Computed values

wurtzite aluminium nitride, gallium-magnesium pair (Ga_Al–Mg_Al), q = -1
functional: r2SCAN
remark: such values missed their lab check, which had only other elements
Al 2p binding-energy shift from the defect-free crystal in the initial-state approximation (average of 4 atoms 2.7 Å from the defect center): -0.65 eV
initial-state Al 2p core-level binding energy shift relative to the pristine crystal for an atom 3.8 Å from the defect center: -0.55 eV
Al 2p binding-energy shift from the defect-free crystal in the initial-state approximation (average of 2 atoms 4.4 Å from the defect center): -0.56 eV